CF3C(O)2CHC(CF3)O adsorbed on the Ru (0001) facet by rev-vdW-DF2 → minimum adsorbate–surface O–Ru distance 1.99 Å, minimum adsorbate–surface C–Ru distance 2.23 Å, longest oxygen-carbon bond length in the adsorbate 1.45 Å, longest carbon-carbon bond length in the adsorbate 1.56 Å, longest carbon-fluorine bond length in the adsorbate 1.39 Å